perovskite ErGaO3 | DFT (r2SCAN) (remark: 4f moments left out) | net magnetic moment: 0.00 μB per atom